Calculated properties

orthorhombic strontium molybdate(IV), -0.8% biaxial strain in the (001) plane by HSE06 (remark: doubtful) → calculated energy band gap 0.00 eV
Au5LaS4 in P-1 by PET-MAD-S 1.6 (machine-learned potential) → volume 23.7 Å3/atom
Ba2TlVO6 in R-3, on the lattice of Ba2TlNbO6 by PBEsol → bulk modulus B_0 96 GPa
In6WO12 in R-3, +3.6% uniaxial strain along [0001] by r2SCAN → hole effective mass m_h* harmonically averaged over directions 7.002 m_0, strain-induced change in total energy 8.969 meV per atom, tension-positive uniaxial stress 6.400 GPa